Calculated properties

Calculations on SrH2SeS (P3m1, No. 156) with RPA@r2SCAN yield an enthalpy of mixing ΔH_mix from the P-3m1 end members SrH2S2 and SrH2Se2 of -0.098 meV/atom.